DFT results

La2Cu4AsP2 in C2221 / DFT-HSE06 (remark: doubtful: it includes the strain energy of another functional's geometry) / energy relative to the composition-weighted average of La2Cu4P3 and La2Cu4As3 in their I-4m2 forms -9.346 meV per atom
La4Cu8As5P in C2, no. 5 / DFT-HSE06 (remark: doubtful: it includes the strain energy of another functional's geometry) / energy relative to the composition-weighted average of La2Cu4P3 and La2Cu4As3 in their I-4m2 forms 5.545 meV per atom